First-principles data

OCH3-bearing α-cristobalite SiO2(101), 4.9 per nm², recoil ejection of SiO(CH3) from the surface, kick along the outward normal to the group SiO(CH3) as a whole, which has 3 Si-O bonds to the surface and whose Si lies 3.33 Å below the highest atom, 1.63 nm² cell at 0 K, one trajectory after a recoil of 31.68 eV by r²SCAN molecular dynamics -> ΔE_pot at 5.3 fs 2.93 eV, ΔE_pot at 10.56 fs 7.51 eV, ΔE_pot at 16.57 fs 11.64 eV, ΔE_pot at 24.12 fs 14.60 eV, ΔE_pot at 31.28 fs 16.32 eV, ΔE_pot at 40.07 fs 18.01 eV
clean C54-TiSi2(001), surface Ti atom (bonded to 5 Si, and to Br of the adsorbate; 0.1 Å above the adsorbate-free surface's top heavy atom) beside adsorbed atomic Br, coverage 0.64 per nm² by r²SCAN+rVV10 (remark: the thin slab distorts; the surface is metastable, as it has a lower form; includes a rearrangement of the slab; a bond of the surface opens) -> shortest Ti–Si bond length 2.60 Å, longest Ti–Si bond length 2.77 Å, surface–adsorbate Ti–Br bond length 2.65 Å
c-indium sesquioxide, C_O-H_i pair, net spin 1 μB at charge +2 and 0 μB at charge +1 by HISS (remark: it has rearranged away from the named sites; one charge is never the lowest (negative U); such barriers missed their lab check, and real ones can be far lower) -> classical activation energy for electron capture at charge +2, from the CC diagram 0.02 eV, Marcus activation energy for electron capture by the defect in charge state +2 0.01 eV
ligand-exchange pathway from SiH2I2 + SiF4 to SiHFI2 + SiHF3 in the gas phase by PW6B95-D3(BJ)//ωB97X-D3(BJ) (remark: not checked against measurements) -> enthalpy of the singlet transition state relative to the separated reactants at 298 K 163.0 kJ/mol
C_O with added F near the a-SiO2/a-InGaZnO4 interface, 5.4 Å into the amorphous InGaZnO4 from interface 1 by HISS (remark: one site in one model; shallow levels aren't counted; includes a wider rearrangement of the stack) -> q(EF = E_VBM), a-InGaZnO4 5 e, stable defect charge for the Fermi level at the bottom of the conduction band of amorphous InGaZnO4 3 e
alpha-aluminium oxide [R-3c, no. 167], Si_Al-Zr_Al pair, charge -1, spin 1/2, about C1 symmetry, nucleus: Al with 6 O at 1.73 to 2.03 Å, 2.89 Å from the atom with the most spin by DD-PBE0 on HSE06 geometries (remark: this charge is never the stable one) -> e²qQ/h of ²⁷Al -10.9 MHz, N↑ − N↓ in the atom's Voronoi cell 0.005 electrons
acetic acid adsorbed on AlN(0001), with three F for every four top Al atoms, coverage 1.00 per nm², intact by rev-vdW-DF2//r²SCAN+rVV10 (remark: not checked against measurements; the slab has an unscreened polarization field; a bond of the surface opens) -> binding energy to the surface (negative if bound) -2.70 eV
monoclinic HfO2 [P21/c], Lu on Hf's site next to Zr on Hf's site, charge +1, spin 1, about C1 symmetry, nucleus: O with 2 Hf at 2.04 to 2.09 Å and 1 Lu at 2.13 Å, 2.84 Å from the atom with the most spin by DD-PBE0 on HSE06 geometries -> ¹⁷O A_iso -4.62 MHz, ¹⁷O anisotropic hfi parameter (A∥ − a)/2 -2.66 MHz, eQV_zz/h at the ¹⁷O nucleus 1.35 MHz, N↑ − N↓ in the atom's Voronoi cell 0.055 electrons
gas-phase proton-transfer reaction AlH(CH3)2 + CH3CH2OH → AlH(CH3CH2O)(CH3) + CH4 by r²SCAN-D4//ωB97X-D3(BJ) (remark: the same calculation in ωB97M-V missed its lab check on activation energies) -> enthalpy of the singlet transition state relative to the separated reactants at 298 K -42.4 kJ/mol
zincite (zinc(II) oxide), Mn_Zn, neutral, 5 unpaired electrons, 1e20 defects/cm³, averaged over directions by HSE06 (partly with r²SCAN force constants) + T-matrix and Boltzmann transport (remark: the same calculation in r2SCAN missed its lab check; leaves out scattering by the defect's spin or reorientation) -> phonon thermal conductivity at room temperature with the defect's mass mismatch but unchanged force constants 53.7 W/m-K, κL (300 K, defect IFC perturbation only) 51.8 W/m-K
Si(100)-(2×1), with one Cl on each dimer atom, after 3.4 exchanges per nm² of Cl for F, one impact of a neutral 25 eV Ar atom, incident along the normal, aimed at a point 0.1 Å from the highest Si atom, on a line that passes 0.58 Å from F 1.5 Å above the top and 0.10 Å from Si at the top, slab at 0 K, depths below the host's highest atom, negative above it by r²SCAN molecular dynamics (remark: one trajectory, not a mean) -> depth coordinate of the projectile at time 43.3 fs -1.64 Å, depth coordinate of the projectile at time 63.8 fs -1.08 Å, depth coordinate of the projectile at time 144.5 fs -1.16 Å, depth coordinate of the projectile at time 210.5 fs -2.37 Å, depth coordinate of the projectile at time 240.5 fs -2.96 Å, depth coordinate of the projectile at time 301 fs -4.16 Å
Si0.5Ge0.5(100)-(2×1), with one Cl on each dimer atom, etch step (*Si)2(*SiCl)GeCl + Cl(g) → (*Si)(*SiCl)GeCl2 + *Si• (Cl• breaking the Ge-Si back bond, from the Ge side), at a site where one Ge atom starts bonded to Cl at 2.16, Si at 2.40, Si at 2.41, Si at 2.46 Å, 1.22 nm² cell by rev-vdW-DF2//r²SCAN+rVV10 (remark: not checked against measurements; one random arrangement of the alloy; without the halogen atom's spin-orbit coupling) -> adsorption energy before reaction (negative if bound) -0.43 eV